1. Si(110), with one H on each top Si atom, etch step (*Si)(*SiH)2SiH + NH3(g) → (*Si)(*SiH)SiH(NH2) + *SiH2 (NH3 breaking the Si-Si chain bond), 1.25 nm² cell: HSE06-D3(BJ)//r2SCAN+rVV10 (remark: not checked against measurements) adsorption energy before reaction (negative if bound) -0.16 eV, reaction energy (from the separated reactants to the product) 0.64 eV
2. (101)-oriented α-cristobalite SiO2 with 4.9 single surface silanol groups per square nanometer, etch step (*O)2SiF2 + CF4(g) → (*O)SiF3 + *OCF3 (CF4 breaking the Si-O back bond; once the site has reacted with 1 HF), 1.63 nm² cell: HSE06-D3(BJ)//r2SCAN+rVV10 with a ωB97M-V cluster correction (remark: not checked against measurements) adsorption energy before reaction (negative if bound) -0.18 eV, reaction energy (from the separated reactants to the product) 0.32 eV